DFT results

With PET-MAD-S 1.6 (machine-learned potential), we obtain for triclinic RaI4 (space group No. 2) a lowest zone-center optical phonon frequency (negative if imaginary) of 24.68 cm-1.
With SevenNet-0+D3(BJ) (machine-learned potential), we obtain for rhombohedral strontium dithionate (space group No. 146) a lowest zone-center optical phonon frequency (negative if imaginary) of 80.00 cm-1.
Calculations on tetragonal SrRh2Sn2 (space group No. 139) with PET-OMat-S (machine-learned potential) yield a lowest zone-center optical phonon frequency (negative if imaginary) of 80.96 cm-1.
Calculations on InGaS2Se (space group Cm) with PBEsol yield a lowest zone-center optical phonon frequency (negative if imaginary) of 29.02 cm-1.